First-principles data

| crystal | symmetry | system | method | result |
|---|---|---|---|---|
| (101)-oriented rutile WO2 surface | - | film 4.7 angstroms in thickness | OFR2 | near-Fermi-level density of states (DOS, window half-width ≈ 0.2 eV) 0.267 states/eV per atom |
| orthorhombic GaB4P5 | Imm2 | Ge(B) center (site 1 of 2), on 1 of 12 sublattice sites | PET-MAD-S 1.6 (machine-learned potential) | substitutional energy 1.3 eV |
| cubic SiN2 | Pa-3 | Ru(Si) center, 6.25% Ru-doped | HSE06 hybrid DFT | computed max. energy gap near E_F 3.291 eV; computed E_LUMO − E_HOMO 1.749 eV; total spin magnetic moment of the cell 2 μB; largest atomic spin magnetic moment 1.571 μB |
| trigonal Sc2In3AlN6 | P31m | - | MACE-MPA-0 (machine-learned potential) | modulus of rigidity (Hill average) 51.35 GPa; isotropic Young's modulus in the Voigt–Reuss–Hill (VRH) scheme 135.2 GPa; elastic stiffness coefficient c11 194.2 GPa; elastic stiffness coefficient c12 102.2 GPa; elastic stiffness coefficient c13 77.68 GPa; elastic stiffness coefficient c33 199.8 GPa |